Computed values

compound, symmetry, system, theory, remark, "nearest-neighbour Ir–O distance, charge state +3 [Å]", "off-center distance of the Ir dopant, charge state +3 [Å]", "nearest-neighbour Ir–O distance, charge state +2 [Å]", "off-center distance of the Ir dopant, charge state +2 [Å]", "nearest-neighbour Ir–O distance, charge state +1 [Å]", "off-center distance of the Ir dopant, charge state +1 [Å]"
inverse spinel zinc orthostannate, P4122, "Ir on the Zn site, 4a site, CN = 6 (O), d_avg = 2.13 Å", r2SCAN, -, 1.96, 0.10, 2.01, 0.11, 2.07, 0.12
tetragonal BTO, P4mm, Ir on the Ti site, DD-RSH-CAM, the perfect host is probably unstable at 0 K, 1.84, 0.22, 1.85, 0.17, 1.87, 0.16